First-principles data

| Formula | System | Method | Remark | Binding energy Eb referenced to an isolated O atom, positive for a bound state, with the defect charge unchanged at +1 [eV] | Binding energy Eb referenced to an isolated O atom, positive for a bound state, with the defect charge unchanged at 0 [eV] | Binding energy Eb referenced to an isolated O atom, positive for a bound state, with the defect charge unchanged at -1 [eV] | Binding energy with respect to free atomic oxygen (positive if favorable) for a Fermi level at the Al₀.₂₅Ga₀.₇₅N valence band edge [eV] | O binding energy Eb (free-atom reference, positive if bound, EF at Al₀.₂₅Ga₀.₇₅N midgap) [eV] | BE w.r.t. free O atom (positive = bound, EF at Al₀.₂₅Ga₀.₇₅N CB edge) [eV] |
|---|---|---|---|---|---|---|---|---|---|
| O-decorated V_N near the interface between Si₃N₄ and the polar Al₀.₂₅Ga₀.₇₅N surfaces | 1.4 Å into the amorphous Si3N4 from interface 2, the N face, (000-1), of Al0.25Ga0.75N against Si3N4 | HSE06 | one site in one model; not checked against measurements | 7.53 | 7.15 | 7.06 | 7.53 | 7.53 | 7.06 |